First-principles data

Q: What does rev-vdW-DF2 give for the point defect V_Cu^{×} (site 2 of 3) in RuCu3Al4 (P4/mmm) (periodic cell with 32 atoms)?
A: The density of states within about 0.4 eV of the Fermi energy is 0.343 states/eV per atom.

Task: estimate the optB88-vdW result for Si substituting for Al (next to 9 Al and 3 Cu) in CoCuAl4 (P3m1) (1 in 16).
Answer: density of states within about 0.4 eV of the Fermi energy 0.502 states/eV per atom, electron spin polarization in an energy window around EF -12.90 %, total magnetic moment per cell 2.228 μ_B and highest spin magnetic moment among all atomic sites 0.585 μ_B

Task: estimate the PBEsol+D3(BJ) result for the point defect Cd_In (6-fold site) in In3S4 (I4_1/amd) (1 in every 12 substituted).
Answer: density of states within about 0.4 eV of the Fermi energy 0.278 states/eV per atom

Task: estimate the PBEsol result for Bi substituting for Sn in Sc5Sn3 (P63/mcm) (1 in 12).
Answer: density of states within about 0.4 eV of the Fermi energy 0.784 states/eV per atom

Task: estimate the r2SCAN+rVV10 result for the point defect Bi_W in WPt2 (Immm) (1 in every 9 substituted).
Answer: density of states within about 0.4 eV of the Fermi energy 0.500 states/eV per atom

Q: What does HISS give for NbMo4 (I4/m)?
A: The density of states within about 0.4 eV of the Fermi energy is 0.389 states/eV per atom.

Q: What does OFR2 give for Ca3Cu2Ni2As4 (P-3m1)?
A: The density of states within about 0.4 eV of the Fermi energy is 0.383 states/eV per atom.

Task: estimate the r2SCAN+D3(BJ)-ATM result for Sc3InS (Pm-3m).
Answer: density of states within about 0.4 eV of the Fermi energy 0.579 states/eV per atom

Task: estimate the SCAN result for L12 Ni3Ga.
Answer: density of states within about 0.4 eV of the Fermi energy 0.619 states/eV per atom, electron spin polarization in an energy window around EF -49.43 % and highest spin magnetic moment among all atomic sites 0.362 μ_B

Q: What does HSE06 give for the point defect Si_Pt^{×} (site 2 of 3) in Ca2ScPt4Si3 (C222) (periodic cell with 30 atoms)?
A: The density of states within about 0.4 eV of the Fermi energy is 0.411 states/eV per atom.

Task: estimate the PBEsol result for Rb substituting for Ba in Ba2HfTaO6 (Fm-3m) (1 in 8).
Answer: density of states within about 0.4 eV of the Fermi energy 0.162 states/eV per atom

Task: estimate the PBEsol result for 1T-TiSe2 (P-3m1).
Answer: density of states within about 0.4 eV of the Fermi energy 0.386 states/eV per atom